Calculated properties

Crystal & Symmetry & System & Theory & V/N [Å3/atom] \\
\hline
Pb₂ZnSeTe₂ & I4mm, #107 & - & PET-OMat-S (machine-learned potential) & 30.1 \\
NbO₂ & I4₁/a, #88 & under uniaxial strain of -1.6% in the [001] direction & PBEsol & 11.5 \\